Simulation summary

Formula; Space group; System; Functional; Remark; Net magnetic moment [μB/atom]
orthorhombic Co₄Pd(0 1 0) surface; Immm; 5.3 Å thick film; PBE; -; 1.53
MnP-type CrAs(1 0 0) surface; -; 11.2 Å thick film; r²SCAN; doubtful: the cells may differ in a second way, such as a distortion that only some of them made, so their differences needn't come from the stated change; 1.48
CrTe; -; (10-10) film, about 10 Å thick, with Se for the outermost Te; PBEsol; -; 1.89
trigonal RuCo(101̄0) surface; P3̄m1; 4.6 Å thick film; PBEsol; -; 0.86
monoclinic Co₆Pd(1 0 0) surface; C2/m; 11.7 Å thick film; PW91; -; 1.52
orthorhombic TiVO₄(0 1 0) surface; Cmmm; 6.6 Å thick film; vdW-DF2; -; 0.17
MgO; -; (110) film, about 10 Å thick, with nickel in place of the outermost magnesium; PBE; -; 0.29
Cr₂ICl₂Br₃; -; sheet; r²SCAN; -; 0.75